We ran r2SCAN+rVV10 on H2O/diamond(100)-2×1 (bare, symmetric dimers) (0.99 intact molecules per nm²) (remark: a lower magnetic state wasn't used; at best metastable, as a reacted form is lower in r2SCAN+rVV10) and found that its deformation energy of the surface is 0.00 eV, its adsorbate deformation energy is 0.01 eV, its interaction energy (E_int) of the distorted fragments, adsorbate and surface is -0.29 eV, its ΔEc,nl on adsorption (nonlocal dispersion term) is -0.12 eV, its zero-point vibrational energy difference upon adsorption is 0.03 eV and its top harmonic vibrational wavenumber of the adsorbate is 3882 cm⁻¹.
When acetylacetone (enol) adsorbed on hydroxylated monoclinic HfO2(001), with 7.6 bridging OH per nm² (0.95 intact molecules per nm²) is calculated with r2SCAN+rVV10 (remark: at best metastable, as a reacted form is lower in r2SCAN+rVV10), the deformation energy of the surface is 0.48 eV, the adsorbate deformation energy is 0.88 eV, the interaction energy (E_int) of the distorted fragments, adsorbate and surface is -2.58 eV and the ΔEc,nl on adsorption (nonlocal dispersion term) is -0.40 eV.
When NF3 on hydroxylated wz-ZnO(10-10) (3.0 terminal OH, 3.0 bridging OH, 3.0 H2O per nm²) (0.75 intact molecules per nm²) is calculated with r2SCAN+rVV10 (remark: at best metastable, as a reacted form is lower in r2SCAN+rVV10), the deformation energy of the surface is 0.00 eV, the adsorbate deformation energy is 0.00 eV, the interaction energy (E_int) of the distorted fragments, adsorbate and surface is -0.30 eV, the ΔEc,nl on adsorption (nonlocal dispersion term) is -0.18 eV, the zero-point vibrational energy difference upon adsorption is 0.02 eV and the top harmonic vibrational wavenumber of the adsorbate is 1037 cm⁻¹.
When Ru(EtCp)2 adsorbed on TiN(111), with a full layer of O in the places of the next N (0.68 intact molecules per nm²) is calculated with r2SCAN+rVV10 (remark: an idealized termination; a bond of the surface opens), the deformation energy of the surface is 1.65 eV, the adsorbate deformation energy is 0.35 eV, the interaction energy (E_int) of the distorted fragments, adsorbate and surface is -3.20 eV and the ΔEc,nl on adsorption (nonlocal dispersion term) is -0.62 eV.
We ran r2SCAN+rVV10 on hexafluorobutadiene adsorbed on Mo(110), with half a layer of O in threefold hollows (2×1) (0.89 intact molecules per nm²) (remark: a bond of the surface opens) and found that its deformation energy of the surface is 0.64 eV, its adsorbate deformation energy is 4.14 eV, its interaction energy (E_int) of the distorted fragments, adsorbate and surface is -6.04 eV and its ΔEc,nl on adsorption (nonlocal dispersion term) is -0.69 eV.
When CF3COOH(ads) on clean Cu(111) (1.14 intact molecules per nm²) is calculated with r2SCAN+rVV10, the deformation energy of the surface is 0.05 eV, the adsorbate deformation energy is 0.07 eV, the interaction energy (E_int) of the distorted fragments, adsorbate and surface is -0.71 eV and the ΔEc,nl on adsorption (nonlocal dispersion term) is -0.26 eV.
We ran r2SCAN+rVV10 on Cl2 on bare alpha-Al2O3(0001) (0.73 intact molecules per nm²) (remark: at best metastable, as a reacted form is lower in r2SCAN+rVV10) and found that its deformation energy of the surface is 0.14 eV, its adsorbate deformation energy is 0.05 eV, its interaction energy (E_int) of the distorted fragments, adsorbate and surface is -0.86 eV, its ΔEc,nl on adsorption (nonlocal dispersion term) is -0.16 eV, its zero-point vibrational energy difference upon adsorption is 0.02 eV and its top harmonic vibrational wavenumber of the adsorbate is 428 cm⁻¹.
We ran r2SCAN+rVV10 on CO2(ads) on clean Ru(0001) (0.99 intact molecules per nm²) and found that its deformation energy of the surface is 0.11 eV, its adsorbate deformation energy is 3.30 eV, its interaction energy (E_int) of the distorted fragments, adsorbate and surface is -4.11 eV, its ΔEc,nl on adsorption (nonlocal dispersion term) is -0.28 eV, its zero-point vibrational energy difference upon adsorption is -0.02 eV and its top harmonic vibrational wavenumber of the adsorbate is 1338 cm⁻¹.
We ran r2SCAN+rVV10 on XeF2/a-Si3N4 (4.3 NH2 nm⁻², 4.3 NH nm⁻²) (0.86 intact molecules per nm²) (remark: one small patch, and a learned potential made the glass; the surface is metastable, as it has a lower form; at best metastable, as a reacted form is lower in r2SCAN+rVV10) and found that its deformation energy of the surface is 0.07 eV, its adsorbate deformation energy is 0.01 eV, its interaction energy (E_int) of the distorted fragments, adsorbate and surface is -0.58 eV, its ΔEc,nl on adsorption (nonlocal dispersion term) is -0.23 eV, its zero-point vibrational energy difference upon adsorption is 0.01 eV and its top harmonic vibrational wavenumber of the adsorbate is 520 cm⁻¹.
When SiMe3(NMe2) adsorbed on fluorinated monoclinic ZrO2(-111), with 18.0 F per nm² (0.75 intact molecules per nm²) is calculated with r2SCAN+rVV10 (remark: the surface is metastable, as it has a lower form; a bond of the surface opens), the deformation energy of the surface is 1.02 eV, the adsorbate deformation energy is 0.49 eV, the interaction energy (E_int) of the distorted fragments, adsorbate and surface is -2.33 eV and the ΔEc,nl on adsorption (nonlocal dispersion term) is -0.58 eV.
We ran r2SCAN+rVV10 on CH2 adsorbed on α-quartz SiO2(0001) with 9.7 geminal silanols per nm² (coverage 0.70 per nm², intact) (remark: at best metastable, as a reacted form is lower in r2SCAN+rVV10) and found that its deformation energy of the surface is 2.22 eV, its adsorbate deformation energy is 0.27 eV, its interaction energy (E_int) of the distorted fragments, adsorbate and surface is -3.27 eV, its ΔEc,nl on adsorption (nonlocal dispersion term) is -0.16 eV, its zero-point vibrational energy difference upon adsorption is 0.29 eV and its top harmonic vibrational wavenumber of the adsorbate is 3178 cm⁻¹.
When ZrCp(NMe2)3 adsorbed on 4H-SiC(0001), with one OH on each top Si atom (coverage 1.02 per nm², intact) is calculated with r2SCAN+rVV10 (remark: an idealized termination), the deformation energy of the surface is 0.06 eV, the adsorbate deformation energy is 0.20 eV, the interaction energy (E_int) of the distorted fragments, adsorbate and surface is -1.03 eV and the ΔEc,nl on adsorption (nonlocal dispersion term) is -0.72 eV.
We ran r2SCAN+rVV10 on SiH2(NHtBu)2 adsorbed on Si0.5Ge0.5(100)-(2×1), with one Cl on each dimer atom (0.41 intact molecules per nm²) (remark: one random arrangement of the alloy) and found that its deformation energy of the surface is 0.00 eV, its adsorbate deformation energy is 0.01 eV, its interaction energy (E_int) of the distorted fragments, adsorbate and surface is -0.51 eV and its ΔEc,nl on adsorption (nonlocal dispersion term) is -0.37 eV.
When H2O on freestanding 1L-MoS2 (0.72 intact molecules per nm²) is calculated with r2SCAN+rVV10, the deformation energy of the surface is 0.00 eV, the adsorbate deformation energy is 0.00 eV, the interaction energy (E_int) of the distorted fragments, adsorbate and surface is -0.14 eV, the ΔEc,nl on adsorption (nonlocal dispersion term) is -0.08 eV, the zero-point vibrational energy difference upon adsorption is 0.02 eV and the top harmonic vibrational wavenumber of the adsorbate is 3877 cm⁻¹.
When NO(ads) on clean Ta(110) (0.81 intact molecules per nm²) is calculated with r2SCAN+rVV10 (remark: at best metastable, as a reacted form is lower in r2SCAN+rVV10), the deformation energy of the surface is 0.19 eV, the adsorbate deformation energy is 2.22 eV, the interaction energy (E_int) of the distorted fragments, adsorbate and surface is -7.66 eV, the ΔEc,nl on adsorption (nonlocal dispersion term) is -0.20 eV, the zero-point vibrational energy difference upon adsorption is 0.03 eV and the top harmonic vibrational wavenumber of the adsorbate is 852 cm⁻¹.
We ran r2SCAN+rVV10 on SiMe4 adsorbed on fluorinated β-Ga2O3(010), with 2.9 terminal F and 8.7 bridging F per nm² (0.73 intact molecules per nm²) (remark: the surface is metastable, as it has a lower form; a bond of the surface opens) and found that its deformation energy of the surface is 1.05 eV, its adsorbate deformation energy is 0.70 eV, its interaction energy (E_int) of the distorted fragments, adsorbate and surface is -2.59 eV and its ΔEc,nl on adsorption (nonlocal dispersion term) is -0.37 eV.
When HfCl4 adsorbed on Si(110), with one H on each top Si atom (coverage 0.80 per nm², intact) is calculated with r2SCAN+rVV10, the deformation energy of the surface is 0.01 eV, the adsorbate deformation energy is 0.01 eV, the interaction energy (E_int) of the distorted fragments, adsorbate and surface is -0.39 eV, the ΔEc,nl on adsorption (nonlocal dispersion term) is -0.27 eV, the zero-point vibrational energy difference upon adsorption is 0.01 eV and the top harmonic vibrational wavenumber of the adsorbate is 396 cm⁻¹.
When acetylacetone (enol) adsorbed on bare bixbyite Y2O3(111) (0.52 intact molecules per nm²) is calculated with r2SCAN+rVV10 (remark: at best metastable, as a reacted form is lower in r2SCAN+rVV10), the deformation energy of the surface is 0.96 eV, the adsorbate deformation energy is 2.19 eV, the interaction energy (E_int) of the distorted fragments, adsorbate and surface is -5.52 eV and the ΔEc,nl on adsorption (nonlocal dispersion term) is -0.52 eV.
We ran r2SCAN+rVV10 on atomic fluorine on the bare RuO2(110) surface (surface concentration 0.85E14 cm-2) (remark: the slab's magnetism is unchecked; the slab's magnetism is probably much exaggerated) and found that its deformation energy of the surface is 0.19 eV, its interaction energy (E_int) of the distorted fragments, adsorbate and surface is -4.23 eV, its ΔEc,nl on adsorption (nonlocal dispersion term) is -0.10 eV, its zero-point vibrational energy difference upon adsorption is 0.06 eV and its top harmonic vibrational wavenumber of the adsorbate is 616 cm⁻¹.
We ran r2SCAN+rVV10 on CH4 precursor or gas species adsorbed on hydroxylated anatase TiO2(001), terminal OH site density 4.7/nm² (0.78 intact molecules per nm²) (remark: the real surface's reconstruction is left out) and found that its deformation energy of the surface is 0.00 eV, its adsorbate deformation energy is 0.00 eV, its interaction energy (E_int) of the distorted fragments, adsorbate and surface is -0.19 eV, its ΔEc,nl on adsorption (nonlocal dispersion term) is -0.09 eV, its zero-point vibrational energy difference upon adsorption is 0.03 eV and its top harmonic vibrational wavenumber of the adsorbate is 3144 cm⁻¹.
We ran r2SCAN+rVV10 on SiCl4 on the SrO-terminated, hydroxylated tetragonal SrTiO3(001) surface (3.3 nm⁻² OH bridging two Sr atoms, 3.3 nm⁻² lattice OH) (0.83 intact molecules per nm²) (remark: the real surface's reconstruction is left out; the surface is metastable, as it has a lower form; at best metastable, as a reacted form is lower in r2SCAN+rVV10; a bond of the surface opens) and found that its deformation energy of the surface is 2.64 eV, its adsorbate deformation energy is 4.94 eV, its interaction energy (E_int) of the distorted fragments, adsorbate and surface is -10.52 eV, its ΔEc,nl on adsorption (nonlocal dispersion term) is -0.52 eV, its zero-point vibrational energy difference upon adsorption is 0.03 eV and its top harmonic vibrational wavenumber of the adsorbate is 749 cm⁻¹.
We ran r2SCAN+rVV10 on H2S on freestanding 1L-WSe2 (0.66 intact molecules per nm²) and found that its deformation energy of the surface is 0.00 eV, its adsorbate deformation energy is 0.00 eV, its interaction energy (E_int) of the distorted fragments, adsorbate and surface is -0.16 eV, its ΔEc,nl on adsorption (nonlocal dispersion term) is -0.11 eV, its zero-point vibrational energy difference upon adsorption is 0.02 eV and its top harmonic vibrational wavenumber of the adsorbate is 2695 cm⁻¹.
When Ru(EtCp)2 adsorbed on amorphous Si2N2O with 1.7 NH2, 3.4 OH and 3.4 NH per nm² (coverage 0.85 per nm², intact) is calculated with r2SCAN+rVV10 (remark: one small patch, and a learned potential made the glass; the surface is metastable, as it has a lower form), the deformation energy of the surface is 0.08 eV, the adsorbate deformation energy is 0.03 eV, the interaction energy (E_int) of the distorted fragments, adsorbate and surface is -0.99 eV and the ΔEc,nl on adsorption (nonlocal dispersion term) is -0.56 eV.
When Hf(OMe)4 adsorbed on W(110), with half a layer of O in threefold hollows (2×1) (0.88 intact molecules per nm²) is calculated with r2SCAN+rVV10, the deformation energy of the surface is 0.73 eV, the adsorbate deformation energy is 2.29 eV, the interaction energy (E_int) of the distorted fragments, adsorbate and surface is -5.61 eV and the ΔEc,nl on adsorption (nonlocal dispersion term) is -0.99 eV.
We ran r2SCAN+rVV10 on TaCl5 adsorbed on bare CoSi2(111), ending in a Si-Co-Si trilayer (coverage 0.91 per nm², intact) (remark: at best metastable, as a reacted form is lower in r2SCAN+rVV10) and found that its deformation energy of the surface is 0.33 eV, its adsorbate deformation energy is 2.84 eV, its interaction energy (E_int) of the distorted fragments, adsorbate and surface is -4.68 eV, its ΔEc,nl on adsorption (nonlocal dispersion term) is -0.68 eV, its zero-point vibrational energy difference upon adsorption is 0.01 eV and its top harmonic vibrational wavenumber of the adsorbate is 411 cm⁻¹.
We ran r2SCAN+rVV10 on adsorbed WF6 on bare amorphous InGaZnO4 (0.86 intact molecules per nm²) (remark: partly dissociated, with a bond stretched by over 18%; one small patch, and a learned potential made the glass; a bond of the surface opens) and found that its deformation energy of the surface is 3.85 eV, its adsorbate deformation energy is 5.06 eV, its interaction energy (E_int) of the distorted fragments, adsorbate and surface is -11.47 eV and its ΔEc,nl on adsorption (nonlocal dispersion term) is -0.33 eV.